Calculated properties

Tl3LuAlCl15 (No. 20) | r²SCAN | net spin moment: 0.0 μB per atom
CoAs (No. 62), elements: metals | r²SCAN | minimum site-exchange energy of two unlike atoms: 3.30 eV
SnV2O7 (Pa-3), (100) surface | r²SCAN | surface energy per unit area: 0.6 J m⁻²
Li6Nb5WOF35 (P1), (001) surface | band alignment in G0W0 (on r2SCAN's bands) (remark: from the mean of two unlike faces) | G₀W₀ ionisation potential (IP): 12.01 eV | depth of the G0W0 conduction band minimum below the vacuum level at the most stable surface: 4.30 eV
Li2Sr3CaY2Mg10N12 (C2/m) | r²SCAN | optical dielectric constant calculated with r2SCAN: 5.50
TiSi10P12 (No. 156) | r²SCAN | theoretical density: 2.41 g/cm³ | ΔE vs. competing phases: 27 meV atom⁻¹ | cohesion energy: 4.26 eV atom⁻¹
TaPd3Au4 (No. 99) | r²SCAN | ΔHf: -0.2 eV atom⁻¹
FeSi23O47F (No. 1) | r²SCAN | calculated VBM–CBM gap: 2.5 eV
KNbTe2(10-14) surface (No. 160) | r2SCAN+rVV10 (remark: may be polar) | surface energy per unit area: 0.6 J m⁻²
Cs2MgGeS4 (No. 134) | HSE06+D3 | calculated VBM–CBM gap: 2.6 eV
KNb3Cl8 (P3m1) | r2SCAN+rVV10 | ΔHf: -1.7 eV atom⁻¹
Pt10As3Te17 (No. 1) | r²SCAN | theoretical density: 9.63 g/cm³ | ΔE vs. competing phases: 51 meV atom⁻¹ | cohesion energy: 3.87 eV atom⁻¹ | density of states at the Fermi level: 0.22 per eV per atom